crystal & symmetry & system & method & remark & electron affinity χ [eV] & observed \\
\hline
aluminum nitride & P4₂/mnm, no. 136 & (110) surface plane, slab thickness = 9.4 Å & AM05 & - & 3.23 & AlN (wurtzite, P63mc): electron affinity = 1.9 eV (298 K) \\
cesium copper tribromide & I4/mmm, no. 139 & (100) surface plane, slab thickness = 7.3 Å & LDA & - & 5.85 & - \\
Bi2S2Se & Immm & (100) surface, 12.2 Å film & LDA & - & 4.13 & - \\
GeSi₄ & I4₁/amd, no. 141 & (001) surface plane, 13.7 Å layer with hydrogen surface passivation & LAK & - & 3.63 & - \\
MgAgCl3 & P-31m & (10-10) surface, 22.7 Å film & HSEsol & - & 3.85 & - \\
Ge₆SiC & Cm, no. 8 & (010) surface plane, slab thickness = 7.5 Å & HISS & - & 4.48 & - \\
K4CdBi2 & R-3m & (11-20) surface, 15.2 Å film & N12-SX & - & 2.32 & - \\
CaSn₂S₃ & I4/mmm, no. 139 & (110) surface plane, slab thickness = 11.4 Å & rev-vdW-DF2 & - & 3.05 & - \\
InAl2P2As & P63mc & (10-10) surface, 6.9 Å film & HISS & - & 3.69 & - \\
KRhF6 & - & (11-20) film, about 8 Å thick & HSE06 & doubtful & 7.77 & - \\
HfPtSe₂Te₂ & Cm, no. 8 & two-dimensional crystal, 2L & r2SCAN+D3(BJ) & doubtful & 4.90 & - \\
Sr₂SbBr & R3̄m, no. 166 & (112̄0) surface plane, slab thickness = 7.1 Å & GGA-PBEsol & - & 3.19 & - \\